{"formula": "beta-silicon nitride", "case": "antimony-for-nitrogen substitution, charge +1, spin 1/2, on the N site with 3 Si at a mean 1.74 Å, about Cs symmetry, nucleus: N with 3 Si at 1.75 to 1.76 Å, 2.69 Å from the atom with the most spin, mean of 2 alike", "xc": "r2SCAN on HSE06 geometries", "remark": "this charge is never the stable one", "¹⁴N NQCC [MHz]": -2.04, "net spin within the atom's Voronoi cell [electrons]": 0.125}